Q: What does vdW-DF2 give for SiCl₄(ads) on clean Nb(110) (coverage 0.81 per nm², intact) (remark: the same calculation in r2SCAN+rVV10 missed its lab check; at best metastable, as a reacted form is lower in r2SCAN+rVV10)?
A: The binding energy to the surface (negative if bound) is -0.35 eV.

Task: estimate the optB88-vdW result for the BF₃/C54-TiSi₂(001) adsorption system with a bare substrate (coverage 0.64 per nm², intact) (remark: not checked against measurements; the thin slab distorts; the surface is metastable, as it has a lower form).
Answer: binding energy to the surface (negative if bound) -1.11 eV

Q: What does optB88-vdW//rev-vdW-DF2 give for chd adsorbed on Ru(0001) precovered with 2.9 tmm per nm² (1.02 nm² cell, chd: 1,3-cyclohexadiene, tmm: trimethylenemethane) (remark: the same calculation in rev-vdW-DF2 missed its lab check on clean surfaces)?
A: The ΔE_ads (negative for stable adsorption) is -0.54 eV.

Q: What does RPBE-D3//r2SCAN+rVV10 give for OH on substrate-free monolayer h-BN (coverage 0.74 per nm², intact) (remark: not checked against measurements)?
A: The binding energy to the surface (negative if bound) is -0.56 eV.

Task: estimate the ωB97M-V//r2SCAN+rVV10 result for clean p(2×2) Si(100) with tilted (buckled) surface dimers and adsorbed SiCl₄ (coverage 0.85 per nm², intact) (remark: the same calculation in r2SCAN+rVV10 missed its lab check; at best metastable, as a reacted form is lower in r2SCAN+rVV10).
Answer: binding energy to the surface (negative if bound) -0.55 eV

Q: What does RPBE//rev-vdW-DF2 give for atomic I on Cu(111) (remark: the same calculation in rev-vdW-DF2 missed its lab check)?
A: The ΔE_ads (negative for stable adsorption) is -2.23 eV and the energy of formation from HI(g) and H₂(g) is -1.19 eV.

Q: What does optB88-vdW//rev-vdW-DF2 give for CH₃(ads) on F-precovered Mo(110) with an F areal density of 10.7 × 10^14 cm⁻² (1.12 nm² cell) (remark: the same calculation in rev-vdW-DF2 missed its lab check on clean surfaces; the layer has a lower arrangement that the search missed)?
A: The ΔE_ads (negative for stable adsorption) is -2.26 eV and the E_ads − E_ads(clean surface), positive if weaker is 0.31 eV.

Q: What does rev-vdW-DF2 give for CH₃C(CH₂)CH₃ surface species on a Mo₃Si(110) slab with silicon termination (remark: this method missed its lab check)?
A: The ΔE_ads (negative for stable adsorption) is -0.59 eV and the energy of formation from CH₄(g) and H₂(g) is 2.70 eV.

Task: estimate the ωB97M-V//r2SCAN+rVV10 result for CO on a fluorinated bixbyite In₂O₃(111) slab with 3.4 F in bridging sites per nm² (coverage 0.56 per nm², intact) (remark: not checked against measurements; a bond of the surface opens).
Answer: binding energy to the surface (negative if bound) -0.15 eV

Task: estimate the rev-vdW-DF2//r2SCAN+rVV10 result for acetic acid adsorbed on a free monolayer of MoS2 (coverage 0.72 per nm², intact) (remark: not checked against measurements).
Answer: binding energy to the surface (negative if bound) -0.29 eV

Q: What does r2SCAN+rVV10 give for SiCl4 adsorbed on fluorinated α-Al2O3(0001), with 15.3 bridging F per nm² (coverage 0.73 per nm², intact) (remark: not checked against measurements)?
A: The binding energy to the surface (negative if bound) is -0.33 eV.

Q: What does r2SCAN+rVV10//rev-vdW-DF2 give for CO on the (111) surface of rhodium precovered with 4.0 CHC species per nm² (1.01 nm² cell) (remark: the same calculation in rev-vdW-DF2 missed its lab check on clean surfaces; the surface itself rearranges; the slab's lower magnetic state isn't used)?
A: The ΔE_ads (negative for stable adsorption) is -2.45 eV and the E_ads − E_ads(clean surface), positive if weaker is -0.15 eV.

Task: estimate the r2SCAN+rVV10 result for acetylacetone (enol) adsorbed on amorphous HfO2 with 6.7 OH per nm² (coverage 0.84 per nm², intact) (remark: not checked against measurements; one small patch, and a learned potential made the glass).
Answer: binding energy to the surface (negative if bound) -1.41 eV

Task: estimate the r2SCAN+rVV10//rev-vdW-DF2 result for cyclo[C(CH3)(SiH3)CHCHCHCH] adsorbed on Si-terminated PtSi(011) (axes b < a < c) (remark: the same calculation in rev-vdW-DF2 missed its lab check).
Answer: ΔE_ads (negative for stable adsorption) -2.19 eV and ΔE_f (vs. CH₄(g), SiH₄(g), H₂(g)) 5.28 eV

Task: estimate the rev-vdW-DF2 result for BuPO3H2 adsorbed on W(110), with half a layer of O in threefold hollows (2×1) (coverage 0.59 per nm², intact) (remark: not checked against measurements).
Answer: binding energy to the surface (negative if bound) -1.93 eV

Task: estimate the rev-vdW-DF2//r2SCAN+rVV10 result for Mo(CO)₆ adsorbate on a clean InP(110) substrate (coverage 0.68 per nm², intact) (remark: the same calculation in r2SCAN+rVV10 missed its lab check).
Answer: binding energy to the surface (negative if bound) -0.46 eV

Q: What does RPBE-D3//r2SCAN+rVV10 give for AlMe2Cl adsorbed on GaAs(100)-(2×2), ending in As dimers with one H each (coverage 0.78 per nm², intact) (remark: not checked against measurements; counts from the monomer, though the vapour can be largely dimers)?
A: The binding energy to the surface (negative if bound) is -1.03 eV.

Task: estimate the RPBE-D3//r2SCAN+rVV10 result for TaCl5 adsorbed on Si0.5Ge0.5(100), with OH on each dimer's Si and H on its Ge, on alternate sides of the row (coverage 0.82 per nm², intact) (remark: not checked against measurements; one random arrangement of the alloy).
Answer: binding energy to the surface (negative if bound) -1.17 eV

Task: estimate the r2SCAN+rVV10 result for Ta(NMe2)5 adsorbed on bare α-quartz SiO2(0001), closed by siloxane bridges (coverage 0.70 per nm², intact) (remark: not checked against measurements).
Answer: binding energy to the surface (negative if bound) -0.66 eV

Q: What does RPBE//rev-vdW-DF2 give for HCN adsorbed on Al/Ir-terminated IrAl(110) (remark: the same calculation in rev-vdW-DF2 missed its lab check)?
A: The ΔE_ads (negative for stable adsorption) is -0.50 eV and the ΔE_f (vs. CH₄(g), NH₃(g), H₂(g)) is 2.70 eV.

Task: estimate the RPBE-D3//r2SCAN+rVV10 result for graphene-adsorbed BF₃ (free-standing sheet, no substrate) (coverage 0.77 per nm², intact) (remark: not checked against measurements).
Answer: binding energy to the surface (negative if bound) -0.17 eV

Q: What does vdW-DF2 give for imidazole adsorbed on bare RuO2(110) (coverage 0.85 per nm², intact) (remark: the same calculation in r2SCAN+rVV10 missed its lab check)?
A: The binding energy to the surface (negative if bound) is -1.88 eV.

Q: What does ωB97M-V//r2SCAN+rVV10 give for CO₂ on amorphous Si₃N₄ (4.3 NH₂ and 4.3 NH per nm²) (coverage 0.86 per nm², intact) (remark: not checked against measurements; one small patch, and a learned potential made the glass; the surface is metastable, as it has a lower form; at best metastable, as a reacted form is lower in r2SCAN+rVV10)?
A: The binding energy to the surface (negative if bound) is -0.48 eV.

Task: estimate the r2SCAN+rVV10//rev-vdW-DF2 result for MoCl₅ surface species on a Mo₅Si₃(110) slab with silicon termination (remark: the same calculation in rev-vdW-DF2 missed its lab check).
Answer: ΔE_ads (negative for stable adsorption) -4.12 eV and energy of formation from Mo(s), HCl(g) and H₂(g) -4.90 eV